Simulation summary

RhPdZnGa [P4mm] by r2SCAN → number of 4d electrons per rhodium atom in filled states 8.6, rhodium 4d band centre (filled states only, Fermi level at zero) -2.91 eV, number of 4d electrons per palladium atom in filled states 9.4, palladium 4d band centre (filled states only, Fermi level at zero) -3.78 eV, number of 3d electrons per zinc atom in filled states 10, zinc 3d band centre (filled states only, Fermi level at zero) -7.61 eV